Computed values

monoclinic K2CdSiS4 [No. 5] by r2SCAN → CBM effective mass 0.38 mₑ